DFT results

* Li3TaO4 (C2/m, monoclinic): r2SCAN vib. free energy (50 K) 70 meV/atom, vib. free energy (100 K) 69 meV/atom, vib. free energy (200 K) 62 meV/atom, vib. free energy (298 K) 48 meV/atom, vib. free energy (600 K) -30 meV/atom, vib. free energy (1000 K) -189 meV/atom
* Sr3CuFe2O8 (Pmm2): r2SCAN+U vib. free energy (50 K) 52 meV/atom, vib. free energy (100 K) 51 meV/atom, vib. free energy (200 K) 39 meV/atom, vib. free energy (298 K) 20 meV/atom, vib. free energy (600 K) -80 meV/atom, vib. free energy (1000 K) -269 meV/atom
* ZrP2S7 (Fddd): r2SCAN+rVV10 vib. free energy (50 K) 51 meV/atom, vib. free energy (100 K) 49 meV/atom, vib. free energy (200 K) 36 meV/atom, vib. free energy (298 K) 14 meV/atom, vib. free energy (600 K) -92 meV/atom, vib. free energy (1000 K) -289 meV/atom
* Ho2NiB4O10 (P2_1/c, monoclinic): r2SCAN+U vib. free energy (50 K) 103 meV/atom, vib. free energy (100 K) 102 meV/atom, vib. free energy (200 K) 98 meV/atom, vib. free energy (298 K) 88 meV/atom, vib. free energy (600 K) 29 meV/atom, vib. free energy (1000 K) -99 meV/atom
* CsP7 (Pbcm, orthorhombic): r2SCAN+rVV10 vib. free energy (50 K) 46 meV/atom, vib. free energy (100 K) 42 meV/atom, vib. free energy (200 K) 25 meV/atom, vib. free energy (298 K) -1 meV/atom, vib. free energy (600 K) -121 meV/atom, vib. free energy (1000 K) -337 meV/atom
* CaZn3O4 (Cm, monoclinic): r2SCAN vib. free energy (50 K) 57 meV/atom, vib. free energy (100 K) 55 meV/atom, vib. free energy (200 K) 44 meV/atom, vib. free energy (298 K) 24 meV/atom, vib. free energy (600 K) -73 meV/atom, vib. free energy (1000 K) -258 meV/atom
* chalcopyrite CuAlTe2: r2SCAN+rVV10 vib. free energy (50 K) 29 meV/atom, vib. free energy (100 K) 24 meV/atom, vib. free energy (200 K) 1 meV/atom, vib. free energy (298 K) -32 meV/atom, vib. free energy (600 K) -177 meV/atom, vib. free energy (1000 K) -429 meV/atom
* BaSeS2 (P-42_1m, tetragonal): r2SCAN+rVV10 vib. free energy (50 K) 30 meV/atom, vib. free energy (100 K) 25 meV/atom, vib. free energy (200 K) 4 meV/atom, vib. free energy (298 K) -29 meV/atom, vib. free energy (600 K) -170 meV/atom, vib. free energy (1000 K) -417 meV/atom
* Ba3Fe2PtO9 (P6_3mc, hexagonal): r2SCAN+U vib. free energy (50 K) 53 meV/atom, vib. free energy (100 K) 51 meV/atom, vib. free energy (200 K) 39 meV/atom, vib. free energy (298 K) 19 meV/atom, vib. free energy (600 K) -82 meV/atom, vib. free energy (1000 K) -273 meV/atom
* UFe4Al8 (I4/mmm): r2SCAN vib. free energy (50 K) 45 meV/atom, vib. free energy (100 K) 43 meV/atom, vib. free energy (200 K) 32 meV/atom, vib. free energy (298 K) 11 meV/atom, vib. free energy (600 K) -93 meV/atom, vib. free energy (1000 K) -289 meV/atom
* 1T-SnSe2 (P-3m1): r2SCAN+rVV10 vib. free energy (50 K) 25 meV/atom, vib. free energy (100 K) 20 meV/atom, vib. free energy (200 K) -4 meV/atom, vib. free energy (298 K) -38 meV/atom, vib. free energy (600 K) -188 meV/atom, vib. free energy (1000 K) -445 meV/atom
* Nb2Co2InSb (I-42d, tetragonal): r2SCAN vib. free energy (50 K) 36 meV/atom, vib. free energy (100 K) 33 meV/atom, vib. free energy (200 K) 18 meV/atom, vib. free energy (298 K) -8 meV/atom, vib. free energy (600 K) -128 meV/atom, vib. free energy (1000 K) -347 meV/atom
* Ca2As (I4/mmm, tetragonal): r2SCAN+rVV10 vib. free energy (50 K) 27 meV/atom, vib. free energy (100 K) 22 meV/atom, vib. free energy (200 K) 1 meV/atom, vib. free energy (298 K) -31 meV/atom, vib. free energy (600 K) -174 meV/atom, vib. free energy (1000 K) -423 meV/atom
* CrRhGeO6 (P4_2nm, tetragonal): r2SCAN+U vib. free energy (50 K) 80 meV/atom, vib. free energy (100 K) 79 meV/atom, vib. free energy (200 K) 74 meV/atom, vib. free energy (298 K) 63 meV/atom, vib. free energy (600 K) -5 meV/atom, vib. free energy (1000 K) -148 meV/atom
* alpha-LaB3O6: r2SCAN vib. free energy (50 K) 111 meV/atom, vib. free energy (100 K) 110 meV/atom, vib. free energy (200 K) 103 meV/atom, vib. free energy (298 K) 92 meV/atom, vib. free energy (600 K) 28 meV/atom, vib. free energy (1000 K) -104 meV/atom
* Na2PtS2 (Cmc2_1, orthorhombic): r2SCAN vib. free energy (50 K) 34 meV/atom, vib. free energy (100 K) 30 meV/atom, vib. free energy (200 K) 12 meV/atom, vib. free energy (298 K) -16 meV/atom, vib. free energy (600 K) -146 meV/atom, vib. free energy (1000 K) -377 meV/atom
* CsV3O6(SeO3)2 (P6_3, hexagonal): r2SCAN vib. free energy (50 K) 73 meV/atom, vib. free energy (100 K) 71 meV/atom, vib. free energy (200 K) 61 meV/atom, vib. free energy (298 K) 43 meV/atom, vib. free energy (600 K) -44 meV/atom, vib. free energy (1000 K) -214 meV/atom
* monoclinic KErW2O8: r2SCAN vib. free energy (50 K) 68 meV/atom, vib. free energy (100 K) 66 meV/atom, vib. free energy (200 K) 56 meV/atom, vib. free energy (298 K) 37 meV/atom, vib. free energy (600 K) -54 meV/atom, vib. free energy (1000 K) -229 meV/atom
* Cr2O5 (Pmmn, orthorhombic): r2SCAN+U+rVV10 vib. free energy (50 K) 82 meV/atom, vib. free energy (100 K) 80 meV/atom, vib. free energy (200 K) 72 meV/atom, vib. free energy (298 K) 58 meV/atom, vib. free energy (600 K) -20 meV/atom, vib. free energy (1000 K) -177 meV/atom
* Y3RuO7 (Amm2, orthorhombic): r2SCAN vib. free energy (50 K) 62 meV/atom, vib. free energy (100 K) 61 meV/atom, vib. free energy (200 K) 51 meV/atom, vib. free energy (298 K) 34 meV/atom, vib. free energy (600 K) -56 meV/atom, vib. free energy (1000 K) -230 meV/atom
* Ba2NbWN5 (Cmc2_1, orthorhombic): r2SCAN vib. free energy (50 K) 62 meV/atom, vib. free energy (100 K) 60 meV/atom, vib. free energy (200 K) 47 meV/atom, vib. free energy (298 K) 25 meV/atom, vib. free energy (600 K) -75 meV/atom, vib. free energy (1000 K) -265 meV/atom
* RuSbO4 (P2_1/c, monoclinic): r2SCAN vib. free energy (50 K) 74 meV/atom, vib. free energy (100 K) 73 meV/atom, vib. free energy (200 K) 67 meV/atom, vib. free energy (298 K) 53 meV/atom, vib. free energy (600 K) -22 meV/atom, vib. free energy (1000 K) -176 meV/atom
* MnVF5·2H2O (Imma, orthorhombic): r2SCAN+U vib. free energy (50 K) 134 meV/atom, vib. free energy (100 K) 132 meV/atom, vib. free energy (200 K) 123 meV/atom, vib. free energy (298 K) 107 meV/atom, vib. free energy (600 K) 24 meV/atom, vib. free energy (1000 K) -133 meV/atom
* Y2Ni2O7 (Fd-3m, cubic): r2SCAN+U vib. free energy (50 K) 72 meV/atom, vib. free energy (100 K) 72 meV/atom, vib. free energy (200 K) 65 meV/atom, vib. free energy (298 K) 52 meV/atom, vib. free energy (600 K) -24 meV/atom, vib. free energy (1000 K) -179 meV/atom